First-principles data

At the GGA-PBEsol level, the (110) surface of Ti2FeIn in P4/mmm (6.1 Å film) shows an electron work function of 4.4 eV. At the evGW0@PBEsol level, orthorhombic CsAuTe (cesium gold telluride) in Pmma, No. 51 shows a calculated largest gap near E$_{F}$ of 2.013 eV and a calculated gap between the highest occupied and lowest unoccupied levels of 2.013 eV. At the r2SCAN+SOC level, the (001) surface of TaVSi in Pnma (11.8 Å film) shows a calculated band-gap energy of 0.0 eV. At the HSE03 level, the orthorhombic intermetallic V$_{3}$Ru (001) surface in Cmcm, No. 63 (6.3 Å slab) shows an electron work function of 4.8 eV. At the r²SCAN level, hexagonal TiFeP (titanium iron phosphide) in P-62m, No. 189 shows a formation energy per atom of -0.9 eV per atom. According to GGA-PBEsol, rhombohedral intermetallic ZrNbFe$_{3}$Co in R3m, No. 160 (remark: not the ground state) has a calculated band-gap energy of 0.0 eV. According to HSE, the tetragonal intermetallic Ga$_{2}$Al (001) surface in P4/mmm, No. 123 (18.4 Å slab) (remark: doubtful: it includes the strain energy of another functional's geometry) has a specific surface energy of 0.4 J m-2. According to HSE06+D3(BJ), monoclinic Nb$_{2}$MoSe$_{6}$ (niobium molybdenum selenide) in C2/m, No. 12 (remark: doubtful: the k-mesh, or the interpolation on it, may be too coarse) has a N(E) within ~0.2 eV of E$_{F}$ of 0.196 states/eV per atom. At the GGA-PBEsol level, the tetragonal silver gallium sulfide (110) surface (12.0 Å slab) shows a conduction band minimum below the vacuum level of 4.4 eV. According to r²SCAN, the (110) facet of tetragonal V$_{2}$NbTa$_{2}$C$_{5}$ (vanadium niobium tantalum carbide) in I4/mmm, No. 139 (4.3 Å slab) has an average distance from each atom to its closest neighbor of 2.075 Å, an extent of the slab's atomic coordinates along the surface normal of 2.349 Å and a closest atom–atom distance of 1.983 Å. At the HISS level, Al4PAs3 in P3m1 shows a calculated band-gap energy of 2.6 eV. According to SevenNet-l3i5 (machine-learned potential), the tetragonal Al$_{2}$SbBi (110) surface in I-42d, No. 122 (17.7 Å slab) has a specific surface energy of 0.4 J m-2. According to GGA-PBEsol, a rhenium-on-gallium substitution (ReGa) in chalcopyrite silver gallium selenide (1 of 8 replaced) has a substitution energy E$_{sub}$ of 3.6 eV. According to GGA-PBEsol, a germanium-on-indium substitution (GeIn) in tetragonal intermetallic Y$_{4}$Ru$_{3}$In in P4/mmm, No. 123 (1 of 4 replaced) has a N(E) within ~0.4 eV of E$_{F}$ of 0.561 states/eV per atom. According to SevenNet-0+D3(BJ) (machine-learned potential), Na5HCl2F2 in C2/m has a Θ$_{D}$ (elastic) of 379.9 K. According to PET-OMat-S (machine-learned potential), hexagonal intermetallic Zr$_{6}$MnSnPb in P-6, No. 174 has a bulk modulus B of 98 GPa. According to rMS-RPBEl, a neutral interstitial carbon atom (C$_{\mathrm{i}}$) in tetragonal BaPd$_{2}$P (barium palladium phosphide) in I4$_{1}$/amd, No. 141 (32 atoms per supercell) has a N(E) within ~0.4 eV of E$_{F}$ of 0.309 states/eV per atom. At the HISS level, a neutral carbon vacancy defect (VC) in monoclinic ScMnCo$_{2}$C (scandium manganese cobalt carbide) in P2/m, No. 10 (30 atoms per supercell) shows a N(E) within ~0.4 eV of E$_{F}$ of 0.139 states/eV per atom, a spin polarization near E$_{F}$ of 10.93 %, a total magnetization of the cell of 34.69 μ_B and a largest atomic spin magnetic moment of 3.461 μ_B. According to GGA-PBEsol, a neutral zinc vacancy defect (VZn) (next to 2 Sc, 4 Y and 8 Zn) in tetragonal intermetallic YScZn$_{6}$ in P4/mmm, No. 123 (32-atom cell, μ$_{i}$ = μ$_{i}$(pure element)) has an energy of formation of 1.9 eV. At the r2SCAN+D3(BJ)-ATM level, rhombohedral intermetallic Ca$_{4}$RhAg$_{3}$ in R-3m, No. 166 shows a N(E) within ~0.4 eV of E$_{F}$ of 0.482 states/eV per atom. According to TASK, rhombohedral Cs$_{3}$Li$_{3}$As$_{2}$ (cesium lithium arsenide) in R-3m, No. 166 has a calculated largest gap near E$_{F}$ of 2.819 eV and a calculated gap between the highest occupied and lowest unoccupied levels of 2.819 eV. At the r²SCAN level, As substituting for Ge in GeSi8C in Cm (1 in 4) shows a lattice constant a of 19.33 Å, a cell length b of 3.721 Å, a cell parameter along the c axis of 5.198 Å, a mean dopant–neighbour distance over the 4 closest atoms of 2.410 Å and a ΔV$_{atom}$/V$_{atom}$ of -0.119 %. At the r²SCAN level, monoclinic intermetallic Sc$_{3}$Zr$_{2}$Co$_{2}$ in C2/m, No. 12 shows a closest atom–atom distance of 2.476 Å. At the BLYP level, the monoclinic intermetallic CaSc$_{2}$Zn$_{9}$ (100) surface in C2/m, No. 12 (12.8 Å slab) (remark: doubtful: it includes the strain energy of another functional's geometry) shows a specific surface energy of 1.0 J m-2.